First-principles data

Task: estimate the HSE06 with spin–orbit coupling result for CdS0.1875Se0.8125/InAs0.1875P0.75Sb0.0625 on GaSb(110).
Answer: VBM of CdS₀.₁₈₇₅Se₀.₈₁₂₅ relative to InAs₀.₁₈₇₅P₀.₇₅Sb₀.₀₆₂₅ -0.765 eV, calculated bandgap of CdS₀.₁₈₇₅Se₀.₈₁₂₅ 1.44 eV and calculated bandgap of InAs₀.₁₈₇₅P₀.₇₅Sb₀.₀₆₂₅ 0.574 eV

Task: estimate the a dielectric-dependent hybrid with spin–orbit coupling result for the β-In0.5Al0.5GaO3/β-Ga1.5In0.5O3 heterojunction grown on β-In0.5Al0.5GaO3(001) (remark: this method failed a lab check: barrier for holes).
Answer: VBM of β-In0.5Al0.5GaO3 relative to β-Ga1.5In0.5O3 0.132 eV

Q: What does a dielectric-dependent hybrid with spin–orbit coupling give for the Sr₀.₅Ba₀.₅HfO₃/KNb₀.₅Ta₀.₅O₃ heterojunction grown on SrSnO₃(001)?
A: The VBM of Sr0.5Ba0.5HfO3 relative to KNb0.5Ta0.5O3 is -0.414 eV, the calculated bandgap of Sr0.5Ba0.5HfO3 is 5.99 eV and the calculated bandgap of KNb0.5Ta0.5O3 is 3.18 eV.

Q: What does HSE06 with spin–orbit coupling give for the Ga₀.₃₁₂₅Al₀.₆₈₇₅N/Ga₀.₈₁₂₅Al₀.₁₈₇₅N heterojunction grown on GaN(0001) (remark: this method failed a lab check: barrier for holes)?
A: The VBM of Ga0.3125Al0.6875N relative to Ga0.8125Al0.1875N is -0.273 eV.